| crystal | space group | case | theory | result |
|---|---|---|---|---|
| Bi2MgO6 | Pbcn | - | r²SCAN | shear modulus 66 GPa; Young's modulus 170 GPa |
| ordered NiGa0.75Al0.25 | Im-3m | - | r²SCAN | shear modulus 57.5 GPa; Young's modulus 156 GPa |
| MnBe2Al4 | Cmcm | - | r²SCAN | highest vibration at Γ, without the longitudinal shift 498 cm⁻¹; lowest optical vibration 48 cm⁻¹; root-mean-square frequency of the vibrations 305 cm⁻¹ |
| Pb2Y3SbTe8 | C2/m | - | r2SCAN+rVV10 | density 6.09 g/cm³; energy above competing phases 42 meV/atom; cohesive energy 4.01 eV/atom |
| B1 barium telluride | - | (100)-oriented surface | r²SCAN | surface energy 0.29 J/m2 |
| RhH3 | C2/m | - | r2SCAN+rVV10 | density 6.53 g/cm³; energy above competing phases 55 meV/atom; cohesive energy 3.18 eV/atom; states at Fermi level 0.16 per eV per atom |
| CdI2-type vanadium(II) chloride | - | - | HSE06+D3 | highest vibration at Γ, without the longitudinal shift, in HSE06 323 cm⁻¹; share of the strongest infrared line in the strength of all, in HSE06 87 %; strength of the strongest infrared line in HSE06 252 km/mol per formula unit; strength per volume of all the infrared lines in HSE06 4.71 km/mol per Å³; frequency of the strongest infrared line in HSE06 285 cm⁻¹ |
| LiRuPdSb | P4/nmm | - | r²SCAN | theoretical band gap 0.00 eV |
| copper molybdate | Cm | - | r²SCAN | net magnetic moment 0.00 μB/atom |
| Na2CuVO4 | Pmn2_1 | - | HSE06 | theoretical band gap 3.17 eV |
| Ti5VC3N3 | C2/m | - | r²SCAN | formation energy -1.40 eV/atom |
| ordered Hf0.25Ti0.75N | Pm-3m | - | phonons alone in r2SCAN, at 300 K | mean free path of electrons at 300 K in r2SCAN 3.1 nm |
| delafossite copper aluminum oxide | R-3m | - | a fit to the RPA's screening (on r2SCAN's bands) | inverse range of the screening 1.40 Å⁻¹ |
| wurtzite aluminum nitride | P6_3mc | - | r2SCAN, an upper bound | depth of the polar well 112.2 meV per atom; barrier to reversing the polarisation 119.1 meV per atom |
| NH4In8(PH4)I10 | P-4 | - | DD-RSH-CAM with spin-orbit coupling | theoretical band gap 2.31 eV |
| La4Si2O7S3 | I4_1/amd | - | r²SCAN | net magnetic moment 0.00 μB/atom |